Simulation summary

hexagonal Ni3Sn, ε_[1-100] = +1.2%, uniaxial; MACE-MPA-0 (machine-learned potential); lowest optical phonon at the zone centre (negative if imaginary): 91.07 cm⁻¹
NiPt5Fe2 (space group I4/mmm), -3.6% (001) biaxial strain, out-of-plane dimension fixed; EAM (force field); lowest optical phonon at the zone centre (negative if imaginary): 53.70 cm⁻¹
Sc4Ga3N7 (space group R-3m); DFT-PBEsol; lowest optical phonon at the zone centre (negative if imaginary): 77.24 cm⁻¹
Ga2SeS (space group P3m1), +0.5% uniaxial strain along [1-100]; r2SCAN+D3(BJ); lowest optical phonon at the zone centre (negative if imaginary): 20.07 cm⁻¹
KTlSeS (space group Ima2), +2.25% uniaxial strain along [010]; DFT-PBEsol; lowest optical phonon at the zone centre (negative if imaginary): 40.88 cm⁻¹
Si4Ge3Sn (space group Cm); MACE-MPA-0 (machine-learned potential); lowest optical phonon at the zone centre (negative if imaginary): 60.26 cm⁻¹
ScCu4Ga (space group Cmmm); PET-OMAD-S (machine-learned potential); lowest optical phonon at the zone centre (negative if imaginary): 30.35 cm⁻¹
La3SnO (space group Pm-3m), +1.6% (001) biaxial strain, out-of-plane dimension fixed; DFT-r2SCAN; lowest optical phonon at the zone centre (negative if imaginary): 88.10 cm⁻¹